Computed values

| formula | case | functional | remark | thermodynamic charge transition level ε(+1/0) referenced to the Al<sub>0.25</sub>Ga<sub>0.75</sub>N valence band maximum [eV] |
|---|---|---|---|---|
| an Al vacancy near the interface of Si3N4 on the polar faces of Al0.25Ga0.75N | 5.8 Å into the Al0.25Ga0.75N from interface 1, the metal face, (0001), of Al0.25Ga0.75N against Si3N4, at a site bonded to 4 N | TASK | one site in one model; a metastable level in HSE06; a broken-symmetry spin state; the same calculation in HSE06 missed its lab check | 0.24 |